DFT results

| compound | space group | case | functional | remark | result |
|---|---|---|---|---|---|
| FeAgF5 | C2/c | - | r2SCAN+U | - | net magnetization 0.00 Bohr magnetons per atom |
| NiMn3Si(210) surface | P213 | - | r2SCAN meta-GGA | - | surface energy per unit area 1.88 J m⁻² |
| Al11Ni12Si | P-3m1 | - | r2SCAN meta-GGA | - | net magnetization 0.00 Bohr magnetons per atom |
| GaTiFe2 | I4/mmm | - | r2SCAN meta-GGA | - | net magnetization 0.93 Bohr magnetons per atom |
| InMnCs2F6 | P42/mmc | - | HSE06 hybrid DFT | - | theoretical minimum direct band gap 2.74 eV |
| CuLa4O7(001) surface | C2/m | - | r2SCAN meta-GGA | may be polar | surface energy per unit area 1.04 J m⁻² |
| Ti2Si2O7 | C2/m | double counting: following, bands: pbesol, kelvin: 600 | PBEsol+DMFT at 600 K | - | proportion of the DMFT states at the poorer bandgap edge belonging to one kind of magnetic ion 91 % |
| CoGe7 | P-43m | - | r2SCAN meta-GGA | - | volume 22.0 A^3/atom |
| AlBO3 | C2/m | - | r2SCAN meta-GGA | - | net magnetization 0.00 Bohr magnetons per atom |
| Nb5Mg3Ca | Pmma | - | r2SCAN meta-GGA | - | ρ_calc 4.96 g/cm3; decomposition energy (negative if stable) 68 meV/atom; E_coh per atom 4.35 eV per atom; DOS at the Fermi level 0.99 per eV per atom |
| V5MnTe6 | P-31m | - | r2SCAN+rVV10 | - | volume 22.9 A^3/atom |
| Ti4Mn2InSn | P-4m2 | (100) surface | r2SCAN meta-GGA | - | surface energy per unit area 1.42 J m⁻² |
| Mn5FeIr3 | Cmcm | - | r2SCAN meta-GGA | - | E_f -0.33 eV per atom |
| MoIn2O5 | I-4 | - | r2SCAN+U | - | largest site-resolved magnetic moment 1.05 μB; magnetization 0.24 T; magnetic energy difference ΔE = E_other − E_FM (lowest-energy other order) 5 meV per magnetic atom |
| Nb2AlScTe6 | P-3m1 | - | r2SCAN+rVV10 | - | volume 25.8 A^3/atom |
| CrVF7 | P21/c | - | r2SCAN+U+rVV10 | - | net magnetization 0.00 Bohr magnetons per atom |